Calculated properties

crystal; space group; system; theory; density of electronic states g(E) within roughly 0.4 eV on either side of the Fermi level [states/eV per atom]
Ba2MgAg7; No. 115; gold substitutional on magnesium (Au_Mg), 1 in 4; r2SCAN+SOC; 0.357
D022 NbPd3; I4/mmm; -; PBEsol+SOC; 0.517
Ga8N3P3Sb2; No. 1; carbon substitutional on nitrogen (C_N) (site 3 of 3), 1 in 6; GGA-PBEsol; 0.086
TaVMoC2; No. 160; neutral antisite molybdenum on the vanadium sublattice (Mo_V), 35-atom cell; TASK; 0.552
Sr2PdCu3Sn4; No. 21; calcium substitutional on strontium (Ca_Sr), 1 in 6; r²SCAN; 0.421
BaCaPtAl; R3m; Au substituting for Pt, 14.3% Au; HSE; 0.746
CaAg2Ga2; No. 129; neutral nitrogen in an interstitial position (N_i), 30-atom cell; HISS; 0.315
Ca6O5F; No. 12; -; BEEF-vdW; 0.202